Hf12TiAl3 (space group P4/mmm)
functional: DFT-r2SCAN
Hf–Al nearest-neighbor distance: 3.05 Å
distance between nearest hafnium atoms: 3.05 Å
Hf–Ti nearest-neighbor distance: 3.07 Å

Mg2MnTe3 (space group Cc, monoclinic)
functional: r2SCAN+rVV10
energy above the ground-state hull: 16 meV/atom
cohesive energy: 3.29 eV/atom
ρ_calc: 4.13 g cm⁻³
formation energy per atom including spin-orbit coupling: -0.850 eV/atom

Mg4Zr3 (space group I4/mmm, tetragonal)
functional: DFT-r2SCAN
avg. Bader charge (Mg): 0.70 e
avg. Bader charge (Zr): -0.90 e

CoO9P3 (space group P-1, triclinic)
functional: r2SCAN+U
P–O nearest-neighbor distance: 1.46 Å
Co–O nearest-neighbor distance: 1.86 Å